[RPBE on r2SCAN geometries] Pd_W in a-WN, avg. over sites (remark: not checked against measurements; a learned potential made the glass; some hops differ from the host atom's; only 2 sites gave a value; sites were chosen for an easy hop of the host's atom): activation energy of the vacancy hop relative to W's own (barrier difference less binding) = -0.99 eV
[RPBE on r2SCAN geometries] Rh_W in a-Ni55W45, avg. over sites (remark: the same calculation in r2SCAN missed its lab check; a learned potential made the glass; only 1 site gave a value; sites were chosen for an easy hop of the host's atom): activation energy of the vacancy hop relative to W's own (barrier difference less binding) = -0.47 eV